Simulation summary

We ran ωB97M-V//ωB97X-D3(BJ) on the gas-phase dissociative electron attachment e⁻ + LaCl2(OtBu) → LaCl(OtBu)⁻ + Cl (remark: not checked against measurements) and found that its thermochemical threshold energy at 0 K is 4.44 eV.

When the gas-phase dissociative electron attachment e⁻ + MoOCl(NEtMe) → MoOCl + NEtMe⁻ is calculated with CCSD(T)//ωB97X-D3(BJ) (remark: not checked against measurements; some of this molecule's thresholds have a large triples correction; a ground state's spin is unsure), the thermochemical threshold energy at 0 K is 2.81 eV.